Calculated properties

alpha-cupric iodate | r²SCAN+rVV10 | largest atomic moment: 0.69 μB | magnetisation: 0.00 T | lead of parallel spins over the best other order: -2 meV per magnetic atom
Co3Al2Si2 (Cmmm) | DFT (r2SCAN) | energy of formation: -0.4 eV per atom